DFT results

Q: What does HISS give for As on Si's site near the interface of HfO2/SiO2 on Si0.75Ge0.25(001) strained to Si (3.1 Å into the Si0.75Ge0.25 from interface 1, the upper (001) face of Si0.75Ge0.25 against SiO2) (remark: one site in one model; shallow levels aren't counted)?
A: The thermodynamically stable charge state for all Fermi levels in the Si₀.₇₅Ge₀.₂₅ gap is 1 e.

Q: What does r²SCAN molecular dynamics give for a recoiling P atom in InP in F-43m (bonded to 4 In, 144-atom cell at 0 K, kicked along [-0.2 -1 -0.57], 29° from pointing at a bonded neighbour, on a line that passes 1.2 Å from the In atom 2.2 Å ahead, one trajectory after a recoil of 14.3 eV)?
A: The primary knock-on atom (PKA) kinetic energy Ek at a simulation time of 39.53 fs is 4.72 eV, the primary knock-on atom (PKA) kinetic energy Ek at a simulation time of 59.51 fs is 1.16 eV, the primary knock-on atom (PKA) kinetic energy Ek at a simulation time of 85.85 fs is 0.07 eV, the primary knock-on atom (PKA) kinetic energy Ek at a simulation time of 132.33 fs is 1.11 eV, the primary knock-on atom (PKA) kinetic energy Ek at a simulation time of 192.92 fs is 0.28 eV and the primary knock-on atom (PKA) kinetic energy Ek at a simulation time of 292.05 fs is 0.30 eV.